First-principles data

compound & case & functional & remark & E$_{pass}$ with O$_2$ and H$_2$ molecules, E$_F$ at midgap of GaN, negative means exothermic [eV] & passivation reaction energy (negative if exothermic) from H$_2$O, releasing 1/2 H$_2$, Fermi level at mid-gap of GaN [eV] \\
\hline
N vacancy with added OH near the interface of Si3N4 on the polar faces of GaN & 1.4 Å inside GaN from interface 1, Si$_3$N$_4$/GaN on the (0001) Ga face & HSE06 hybrid DFT & one site in one model; the passivant doesn't stay bonded at the defect; includes a wider rearrangement of the stack; not checked against measurements & -4.04 & -1.42 \\